Calculated properties

Compound  Case  Functional  Remark  Result
initially bare Cu(111), then modified (added Cl: 9.1 per nm²)  recoil ejection of Cu from the surface, kick along the outward normal to the Cu atom, which has 9 Cu-Cu and 3 Cu-Cl bonds to the surface and lies 1.60 Å below the highest atom, 0.66 nm² cell at 0 K, one trajectory after a recoil of 7.485 eV  r²SCAN molecular dynamics  -  gain in potential energy (at 10.59 fs) 0.26 eV; gain in potential energy (at 22.43 fs) 0.96 eV; gain in potential energy (at 35.12 fs) 0.74 eV; gain in potential energy (at 45.98 fs) 0.83 eV; gain in potential energy (at 59.4 fs) 1.82 eV; gain in potential energy (at 71.32 fs) 2.66 eV
p(2×2)-reconstructed clean Si(100) with buckled dimers  one impact of a neutral 25 eV Ne atom, at normal incidence, aiming point 0.1 Å from the highest Si atom, line of incidence 0.10 Å from surface Si and 1.82 Å from Si at a depth of 1.4 Å, substrate at 0 K, depths relative to the highest substrate atom, positive into the substrate  r²SCAN molecular dynamics  one trajectory, not a mean  gain in potential energy (at 52.3 fs) 9.21 eV; gain in potential energy (at 93.6 fs) 16.39 eV; gain in potential energy (at 513.4 fs) 9.96 eV
amorphous HfO2 with 6.7 OH per nm², then modified (added HCl: 5.0 per nm²)  recoil ejection of HfCl3 from the surface, outward-normal kick to the whole HfCl₃ group incl. shared ligands, 4 Hf-O and 1 Cl-Hf bonds to the surface, Hf 1.85 Å below the highest atom, 1.19 nm² cell, 0 K, one trajectory, 8.154 eV recoil  r²SCAN molecular dynamics  may be off, as the trajectory didn't conserve energy well; a learned potential made the glass  gain in potential energy (at 360.56 fs) 5.50 eV; gain in potential energy (at 455.29 fs) 5.57 eV
Mo(110)(2×1)-O at half-monolayer coverage, threefold-hollow sites  one impact of a neutral 25 eV Ar atom, θi = 0°, aim point 0.1 Å off the centre of the largest gap between the top atoms, impact parameters 1.57 Å to Mo (0.1 Å below the top) and 1.60 Å to Mo (0.1 Å below the top), T = 0 K, depth zero at the host's topmost atom and positive inward  r²SCAN molecular dynamics  one trajectory, not a mean  gain in potential energy (at 1.2 fs) -0.04 eV; gain in potential energy (at 7.1 fs) 0.00 eV; gain in potential energy (at 13 fs) 0.40 eV; gain in potential energy (at 19.1 fs) 1.91 eV; gain in potential energy (at 25.4 fs) 6.58 eV; gain in potential energy (at 31.5 fs) 14.06 eV
a-SiO₂ with 2.1 OSi(CH3)3 and 2.1 OH per nm²  recoil ejection of Si(OH)2 from the surface, single 17.43 eV recoil event, entire Si(OH)₂ fragment knocked perpendicularly away from the surface, initially held by 2 Si–O bonds with its Si atom 4.83 Å lower than the highest atom, lateral cell area 1.45 nm², 0 K  r²SCAN molecular dynamics  may be off, as the trajectory didn't conserve energy well; a learned potential made the glass  gain in potential energy (at 7.37 fs) 2.09 eV; gain in potential energy (at 14.98 fs) 4.78 eV; gain in potential energy (at 24.79 fs) 7.22 eV; gain in potential energy (at 35.83 fs) 8.16 eV; gain in potential energy (at 49.29 fs) 9.09 eV; gain in potential energy (at 65.87 fs) 10.48 eV
TiN(100) with each replaced N exchanged for 2 O, 2.8 per nm², starting from the bare surface  recoil ejection of O from the surface, outermost O atom with 1 O-Ti bond to the surface, 8.519 eV recoil along the outward surface normal, 0.71 nm² cell, 0 K, single trajectory  r²SCAN molecular dynamics  -  gain in potential energy (at 5.66 fs) 2.75 eV; gain in potential energy (at 12.96 fs) 4.91 eV; gain in potential energy (at 20.58 fs) 5.95 eV; gain in potential energy (at 31.89 fs) 6.82 eV; gain in potential energy (at 45.88 fs) 7.45 eV; gain in potential energy (at 59.19 fs) 7.67 eV
initially clean Al(111) with 1.2 O atoms added per nm²  recoil ejection of AlO from the surface, AlO kicked as a unit along the outward surface normal, shared ligands included, bound by 9 Al-Al and 2 O-Al bonds, Al 0.76 Å below the topmost atom, 0.83 nm² supercell, T = 0 K, one 11.1 eV recoil trajectory  r²SCAN molecular dynamics  -  gain in potential energy (at 7.67 fs) 0.85 eV; gain in potential energy (at 15.41 fs) 2.13 eV; gain in potential energy (at 23.23 fs) 3.07 eV; gain in potential energy (at 32.59 fs) 3.95 eV; gain in potential energy (at 42.27 fs) 4.55 eV; gain in potential energy (at 53.71 fs) 5.27 eV
initially bare W(110), then modified (added H: 3.5 per nm²)  recoil ejection of WH from the surface, kick along the outward normal to the group WH as a whole with ligands that it shared with its neighbours, which has 10 W-W and 2 H-W bonds to the surface and whose W lies 1.06 Å below the highest atom, 0.85 nm² cell at 0 K, one trajectory after a recoil of 10.88 eV  r²SCAN molecular dynamics  -  gain in potential energy (at 174.62 fs) 9.64 eV; gain in potential energy (at 234.34 fs) 9.82 eV; gain in potential energy (at 305.45 fs) 10.09 eV
β-Si₃N₄(0001) with surface densities of 6.0 nm⁻² for NH₂ and 6.0 nm⁻² for NH  one impact of a neutral 50 eV Ar atom, normally incident, aim offset 0.1 Å from the highest Si atom, line passing H (0.9 Å above the top) at 0.52 Å and N (at the top) at 0.98 Å, slab 0 K, depth origin at the host's highest atom, increasing downward, negative above  r²SCAN molecular dynamics  one trajectory, not a mean  gain in potential energy (at 196.1 fs) 20.32 eV; gain in potential energy (at 277 fs) 16.35 eV
initially bare MgO(100), then modified (O replaced by 2 F: 8.5 per nm²)  recoil ejection of MgF4 from the surface, kick along the outward normal to the group MgF4 as a whole with ligands that it shared with its neighbours, which has 1 Mg-O and 6 F-Mg bonds to the surface and whose Mg is outermost, 1.41 nm² cell at 0 K, one trajectory after a recoil of 11.25 eV  r²SCAN molecular dynamics  -  gain in potential energy (at 191.76 fs) 9.06 eV
bare α-Al₂O₃(0001) treated so that O is replaced by 2 F (10.2 per nm²)  recoil ejection of AlF from the surface, outward-normal kick to the whole AlF group incl. shared ligands, 1 Al-O, 3 Al-F and 1 F-Al bonds to the surface, Al 2.74 Å below the highest atom, 1.37 nm² cell, 0 K, one trajectory, 19.17 eV recoil  r²SCAN molecular dynamics  -  gain in potential energy (at 72.32 fs) 9.05 eV; gain in potential energy (at 113.93 fs) 11.70 eV; gain in potential energy (at 163.69 fs) 13.36 eV; gain in potential energy (at 218.76 fs) 12.85 eV; gain in potential energy (at 293.63 fs) 11.86 eV
p(2×2)-reconstructed clean Ge(100) with buckled dimers  one impact of a neutral 15 eV Ar atom, incident at 0° to the surface normal, trajectory 1.00 Å and 1.57 Å from two Ge atoms at 1.6 Å and 3.0 Å below the top respectively, 0 K slab, depth zero at the host's highest atom and increasing inward  r²SCAN molecular dynamics  one trajectory, not a mean  gain in potential energy (at 44 fs) 6.80 eV; gain in potential energy (at 56.1 fs) 4.17 eV; gain in potential energy (at 79.5 fs) 5.55 eV; gain in potential energy (at 135.7 fs) 8.00 eV; gain in potential energy (at 180.7 fs) 8.72 eV; gain in potential energy (at 210.6 fs) 8.32 eV